{"compound": "Pb in Ag at 295 °C and −1.2 GPa", "method": "PBEsol", "remark": "positive pressure is hydrostatic tension", "solute's relaxation volume [Å³]": 8.71, "attempt frequency [THz]": 1.63}
{"compound": "Sb dissolved in Cu at 395°C under −1.3 GPa", "method": "VASP (PBE)", "remark": "positive pressure is hydrostatic tension", "solute's relaxation volume [Å³]": 12.3, "attempt frequency [THz]": 3.14, "activation energy of the solute's diffusion [eV]": 1.47, "log10 of the solute's D in cm²/s": -13.13}
{"compound": "dilute solid solution of thallium in silver at 265 °C", "method": "Our DFT code (LDA)", "solute's relaxation volume [Å³]": 7.00, "attempt frequency [THz]": 1.51, "activation energy of the solute's diffusion [eV]": 1.75, "log10 of the solute's D in cm²/s": -18.39}